DFT results

compound & symmetry & system & method & remark & ΔH$_{f}$ [eV/atom] & experimental value \\
\hline
triclinic Co$_{6}$Ni$_{5}$ & P-1, triclinic & - & r2SCAN & - & -0.01 & - \\
trigonal Be$_{4}$CdZn$_{3}$Te$_{8}$ & P3m1, trigonal & - & r2SCAN & - & -0.46 & - \\
rhombohedral AuIn$_{2}$Sn$_{2}$Sb & R-3m, rhombohedral & - & HSE06 & doubtful: it includes the strain energy of another functional's geometry & 0.01 & - \\
rhombohedral LaScO$_{3}$ (lanthanum scandate) & R-3, rhombohedral & - & PBEsol & - & -3.48 & - \\
monoclinic Ta$_{2}$Te$_{3}$ & P2$_{1}$/m, monoclinic & - & r²SCAN+D3(BJ)+SOC & doubtful: it includes the strain energy of another functional's geometry & -0.35 & - \\
Zn2HfSnO6 & P21/c & - & LAK & doubtful: it includes the strain energy of another functional's geometry & -2.42 & - \\
rhombohedral FeCo$_{2}$Ni & R3m, rhombohedral & - & LDA & doubtful: it includes the strain energy of another functional's geometry & 0.04 & - \\
monoclinic Mn$_{2}$Fe & C2/c, monoclinic & - & r2SCAN & doubtful: a missing or small moment may come from starting with too little spin, or none & 0.53 & - \\
rhombohedral HfZrTi$_{2}$N$_{4}$ & R-3m, rhombohedral & - & PET-OMat-S (machine-learned potential) & - & -1.77 & - \\
orthorhombic YCuHf$_{2}$N$_{4}$ & Cmcm, orthorhombic & - & r2SCAN & - & -1.53 & - \\
monoclinic MgCd$_{2}$Te$_{3}$ & Cc, monoclinic & - & r²SCAN+rVV10 & doubtful: it includes the strain energy of another functional's geometry & -0.68 & - \\
corundum-type indium oxide & R-3c, rhombohedral & - & PBEsol & - & -1.66 & formation enthalpy = -925.92 kJ/mol (α, 298 K) \\
VRh8 & I4/mmm & - & r²SCAN+SOC & - & -0.19 & - \\
orthorhombic V$_{3}$Fe$_{4}$Ga & Pmmm, orthorhombic & - & vdW-DF-cx & doubtful: it includes the strain energy of another functional's geometry & -0.17 & - \\
monoclinic SrLa$_{2}$SnO$_{6}$ & P2$_{1}$/c, monoclinic & - & r2SCAN & - & -2.94 & - \\
rhombohedral HfZrSnS$_{6}$ & R3, rhombohedral & free-standing 2D crystal, 1-layer & r²SCAN+D3(BJ) & - & -1.32 & - \\
orthorhombic Mn$_{12}$W$_{2}$CrFe & Imm2, orthorhombic & - & MACE-MPA-0 (machine-learned potential) & - & 0.05 & - \\
CdZnTe2 & Pmc21 & - & r2SCAN & - & -0.55 & - \\
rhombohedral BaSrF$_{2}$ & R-3m, rhombohedral & - & PET-MAD-S 1.6 (machine-learned potential) & - & -3.13 & - \\
orthorhombic RbBaBr$_{3}$ & Pmmn, orthorhombic & - & LDA & doubtful: it includes the strain energy of another functional's geometry & -2.26 & - \\
hexagonal Ti$_{3}$Co$_{2}$Cu$_{3}$ & P-62m, hexagonal & - & HSE06 & doubtful: it includes the strain energy of another functional's geometry & -0.07 & - \\
rhombohedral Ti$_{2}$GeN & R-3m, rhombohedral & - & vdW-DF2 & doubtful: it includes the strain energy of another functional's geometry & -0.95 & - \\
HgZn3Se4 & Cm & - & HSE06 & doubtful: it includes the strain energy of another functional's geometry & -0.71 & - \\
monoclinic BaGaSnSb$_{3}$ & P2$_{1}$/m, monoclinic & - & r2SCAN & - & -0.41 & - \\
monoclinic Ca$_{5}$As$_{4}$P$_{4}$ & C2/m, monoclinic & - & PET-OMAD-S (machine-learned potential) & - & -0.89 & - \\
Zr3Rh2AuAl3 & P-62m & - & MS-B86bl & doubtful: it includes the strain energy of another functional's geometry & -0.85 & - \\
CaAg2Zn2 & I4/mmm & - & r2SCAN & - & -0.19 & - \\
tetragonal Zr$_{2}$Ag$_{3}$ & I4/mmm, tetragonal & - & PBEsol & - & -0.09 & - \\
monoclinic Hf$_{5}$Se$_{6}$Te$_{4}$ & Cm, monoclinic & - & LDA & doubtful: it includes the strain energy of another functional's geometry & -1.13 & - \\
tetragonal La$_{2}$AsSb & P4/mmm, tetragonal & - & PET-OMat-S (machine-learned potential) & - & -1.37 & - \\
orthorhombic Ta$_{3}$AlC & Cmcm, orthorhombic & - & PET-MAD-S 1.6 (machine-learned potential) & - & -0.53 & - \\
cubic In$_{4}$Sn$_{4}$Bi$_{3}$Sb & P-43m, cubic & - & PET-OMat-S (machine-learned potential) & - & 0.11 & - \\